Calculated properties

We ran MACE-MPA-0 (machine-learned potential) on Mn6ZnGe in P-6m2 and found that its B0 is 98 GPa.